Computed values

[r2SCAN meta-GGA] Fe₂TiAl (No. 123): Re ε_r at 633 nm wavelength = 4.7, ε_2 at 633 nm = 19